Simulation summary

| formula | space group | case | functional | remark | result |
|---|---|---|---|---|---|
| HgMg2S8Zn5 | P3m1 | - | PET-OMat-S+D3(BJ) (machine-learned potential) | - | formation energy -0.93 eV per atom |
| As3GaIn4P2 | R3m | - | PET-OMat-S (machine-learned potential) | - | lowest optical phonon at the zone centre (negative if imaginary) 33.79 cm⁻¹ |
| AgHfPd2 | P4/mmm | - | HSE06 | - | computed band gap 0.00 eV |
| spinel CdIn2O4 | - | +2% biaxial strain in the (110) plane, other dimensions held | PBEsol | doubtful | mean electronic relative permittivity 5.283; long-wavelength refractive index (mean over directions) 2.299 |
| Mg2In2O5 | R3m | +1.5% uniaxial strain along [0001] | r2SCAN | - | computed smallest direct gap 2.217 eV |
| Ge2RhSi3Zr3 | P-62m | - | HSEsol+SOC | doubtful | density of states within about 0.2 eV of the Fermi level 0.371 states/eV per atom |
| Cd2MgS6Zn3 | P3m1 | - | PBEsol | - | bulk modulus 67 GPa |
| MoN2Zn | P6_3/mmc | - | HSE06 | without LO-TO splitting | highest zone-center phonon frequency 777 cm⁻¹ |
| HgSc8ZnZr2 | I4/mmm | +1% uniaxial strain along [110] | PET-OMAD-S (machine-learned potential) | - | energy relative to the unstrained cell 0.520 meV/atom; uniaxial stress, positive in tension 0.683 GPa |
| GePt2SiTi2 | R3m | - | EV93 | - | hole mass (harmonic mean over directions) 0.696 m_e |
| AlCaIr2Ta | I-4m2 | on the lattice of CaZrIr2Al | WC | - | density of states within about 0.2 eV of the Fermi level 0.652 states/eV per atom |
| Al5Sb3Se3 | Pmm2 | - | r²SCAN-L | - | formation energy -0.54 eV per atom |
| AgNiTi2 | Fm-3m | - | RPA@r²SCAN | - | formation energy -0.01 eV per atom |
| GeW | P2_13 | -4.5% uniaxial strain along [111] | PBEsol | - | density of states within about 0.2 eV of the Fermi level 0.615 states/eV per atom; energy relative to the unstrained cell 33.12 meV/atom; uniaxial stress, positive in tension -15.35 GPa |
| Co2Ge2LaSi4Y | Amm2 | - | SevenNet-l3i5 (machine-learned potential) | without LO-TO splitting | highest zone-center phonon frequency 424 cm⁻¹ |
| Mg2Te5Zn3 | I-4m2 | - | HSE06 | - | computed smallest direct gap 2.458 eV |
| Al3PtRu2 | Cmmm | at 4.5 GPa | HSE03 | without LO-TO splitting | highest zone-center phonon frequency 365 cm⁻¹ |
| AsSb3Se2Y6 | C2 | - | PBEsol | - | bulk modulus 73 GPa |
| Nb3WS8 | R-3m | - | BEEF-vdW | - | density of states within about 0.4 eV of the Fermi level 0.524 states/eV per atom; shear modulus (Hill average) 18.00 GPa; Young's modulus (Hill average) 44.95 GPa; elastic constant C11 135.1 GPa; elastic constant C12 23.58 GPa; elastic constant C13 4.23 GPa |
| NbAu | Pmma | on the lattice of NbPt | MS-B86bl | doubtful | mean Fermi velocity 4.440 10⁵ m/s |
| Sc5SbAs4 | Immm | - | SevenNet-0 (machine-learned potential) | - | formation energy -1.27 eV per atom |
| Al2AsGa2PSb2 | C2 | - | HSE06 | - | formation energy -0.40 eV per atom |
| CdHgS2 | C2 | +2.4% biaxial strain in the (010) plane | r2SCAN | - | lattice constant a 20.81 Å; lattice constant b 4.006 Å; lattice constant c 7.209 Å; density 6.664 g/cm³; mean distance to the nearest neighbour 2.442 Å; longest distance from S to its first shell of neighbours 2.824 Å |
| Ge2PdYZn | I-4m2 | - | PBEsol | without LO-TO splitting | highest zone-center phonon frequency 280 cm⁻¹ |